Q: What does vdW-DF2 give for rhombohedral Ba6 O15 Pt5 [R32]?
A: The mean atomic volume is 17.1 Å³/atom.